According to SCAN, wurtzite MgO [P63mc] (-3% biaxial strain in the (11-20) plane) has a strain energy per atom of 8.741 meV per atom and a mean in-plane normal stress in the tension-positive convention of -3.538 GPa.
At the PET-OMAD-S+D3(BJ) (machine-learned potential) level, Cs2Pb2Cl3Br3 [Cm] (+1.6% biaxial strain in the (100) plane) shows a strain energy per atom of 1.623 meV per atom and a mean in-plane normal stress in the tension-positive convention of 0.444 GPa.
According to PBE+D3(BJ), Mg3ZnO4 [P-43m] (-1.5% biaxial strain in the (001) plane, other dimensions held) has a strain energy per atom of 4.424 meV per atom and a mean in-plane normal stress in the tension-positive convention of -3.997 GPa.
According to SevenNet-l3i5 (machine-learned potential), ThCr2B6 [Immm] (-3% uniaxial strain along [001]) has a strain energy per atom of 9.454 meV per atom and a uniaxial stress σ (positive in tension) of -10.55 GPa.
At the PET-MAD-S 1.6 (machine-learned potential) level, Ta3Ru2 [P4/mmm] ((100) in-plane biaxial strain of +1%) shows a strain energy per atom of 1.881 meV per atom and a mean in-plane normal stress in the tension-positive convention of 1.835 GPa.
At the DFT-PBE level, 14H-silicon carbide [P3m1] ((10-10) in-plane biaxial strain of +0.75%) shows a strain energy per atom of 1.899 meV per atom and a mean in-plane normal stress in the tension-positive convention of 3.905 GPa.
According to DFT-PBEsol, Ge4ScBi3Te10 [Pm] ((001) in-plane biaxial strain of -0.75%) (remark: doubtful) has a strain energy per atom of 1.305 meV per atom.
According to SevenNet-0 (machine-learned potential), BaSrBi [I4/mmm] (-2% biaxial strain in the (001) plane) has a strain energy per atom of 2.592 meV per atom and a mean in-plane normal stress in the tension-positive convention of -0.494 GPa.
At the PBE+D3(BJ) level, InBi3Te3 [R3m] ((0001) in-plane biaxial strain of +2%) shows a strain energy per atom of 2.227 meV per atom and a mean in-plane normal stress in the tension-positive convention of 0.447 GPa.
At the GFN1-xTB (tight binding) level, Al4As3Sb [R3m] (+2% biaxial strain in the (0001) plane, other dimensions held) shows a strain energy per atom of 8.100 meV per atom and a mean in-plane normal stress in the tension-positive convention of 2.730 GPa.
According to DFT-PBEsol, ilmenite-type magnesium metastannate (ε_[0001] = +1.5%, uniaxial) has a strain energy per atom of 1.401 meV per atom and a uniaxial stress σ (positive in tension) of 2.924 GPa.
At the Stillinger-Weber (force field) level, Cd3Hg2S3Se2 [R3m] (under biaxial strain of -1.5% in the (0001) plane, other dimensions fixed) shows a strain energy per atom of 5.262 meV per atom and a mean in-plane normal stress in the tension-positive convention of -2.216 GPa.
At the DFT-PBEsol level, RuFeS4 [P2/m] ((010) in-plane biaxial strain of +1%) shows a strain energy per atom of 2.919 meV per atom and a mean in-plane normal stress in the tension-positive convention of 3.439 GPa.
At the AM05+U level, BaSrHfTiO6 [Pmmm] (ε_[001] = -2%, uniaxial) shows a strain energy per atom of 4.724 meV per atom and a uniaxial stress σ (positive in tension) of -5.526 GPa.
According to SevenNet-0 (machine-learned potential), BaNi2P2O8 [R-3] ((10-10) in-plane biaxial strain of +1.5%) has a strain energy per atom of 1.948 meV per atom and a mean in-plane normal stress in the tension-positive convention of 1.642 GPa.
According to DFT-r2SCAN, Ba3ZrTi2O9 [Pmm2] (uniaxial [001] strain of +2%, laterally clamped) has a strain energy per atom of 2.551 meV per atom and a uniaxial stress σ (positive in tension) of 3.313 GPa.
According to SevenNet-0 (machine-learned potential), BaPbSn2O6 [Pmm2] (+2% biaxial strain in the (100) plane) has a strain energy per atom of 8.678 meV per atom and a mean in-plane normal stress in the tension-positive convention of 4.516 GPa.
At the DFT-r2SCAN level, ordered In0.5Ga0.5Te [I222] ((001) in-plane biaxial strain of -4.5%) shows a strain energy per atom of 22.25 meV per atom and a mean in-plane normal stress in the tension-positive convention of -2.638 GPa.
At the GFN1-xTB (tight binding) level, Ga2AlAs3 [P3m1] (+1.5% biaxial strain in the (0001) plane) shows a strain energy per atom of 3.505 meV per atom and a mean in-plane normal stress in the tension-positive convention of 1.617 GPa.
According to DFT-PBEsol, Mn4HgPb [P-6m2] (-2.4% biaxial strain in the (10-10) plane) (remark: doubtful) has a strain energy per atom of 8.848 meV per atom.
At the MACE-MPA-0 (machine-learned potential) level, LaY2ScO6 [R3] (+2% uniaxial strain along [11-20]) shows a strain energy per atom of 3.159 meV per atom and a uniaxial stress σ (positive in tension) of 3.523 GPa.
According to DFT-PBEsol, ordered Mg0.125Zn0.875O [C2/m] ((001) in-plane biaxial strain of -1%) has a strain energy per atom of 1.832 meV per atom and a mean in-plane normal stress in the tension-positive convention of -2.869 GPa.
At the DFT-PBEsol level, Na6PBi [P-6m2] ((0001) in-plane biaxial strain of +0.75%) shows a strain energy per atom of 0.281 meV per atom and a mean in-plane normal stress in the tension-positive convention of 0.427 GPa.
At the DFT-PBE level, NbMoN2 [P-3m1] (+3% uniaxial strain along [0001], other dimensions held) (remark: doubtful) shows a strain energy per atom of 20.99 meV per atom.